Computed values

Compound, Space group, System, Functional, Remark, Result
AlN, -, "palladium incorporated on the aluminum sublattice, charge -2, spin 1/2, about Cs symmetry, nucleus: Al with 4 N at 1.82 to 1.92 Å, 3.09 Å from the atom with the most spin", DD-PBE0 on HSE06 geometries, -, ²⁷Al C_Q -6.85 MHz; N↑ − N↓ in the atom's Voronoi cell 0.004 electrons
alpha-Al2O3, R-3c, "C on Al's site next to Ca on Al's site, charge -3, spin 1/2, about C1 symmetry, nucleus: Al with 3 O at 1.77 to 1.86 Å and 1 C at 2.04 Å, 2.04 Å from the atom with the most spin", DD-PBE0 on HSE06 geometries, "the sign means little, as η is near 1", ²⁷Al C_Q 6.27 MHz